Simulation summary

Q: What does DFT-PBEsol give for PoSe3 in #229 (+2.25% biaxial strain in (001), no Poisson relaxation)?
A: The density of states within about 0.2 eV of the Fermi level is 0.599 states/eV per atom, the mean Fermi velocity is 12.05 10⁵ m/s and the mean in-plane stress, positive in tension is 3.400 GPa.

Q: What does DFT (r2SCAN) give for LaFeCN in #129?
A: The density of states within about 0.2 eV of the Fermi level is 0.381 states/eV per atom.